HfO2 containing an isolated tin atom at chemical potential Δμ(O) = −2 eV by VASP (HSE06 single points, Freysoldt) => thermal ionisation energy of the first trapped electron 0.770 eV, E_opt of the first trapped electron 1.93 eV, effective correlation energy U -0.278 eV, binding energy (BE) 0.000 eV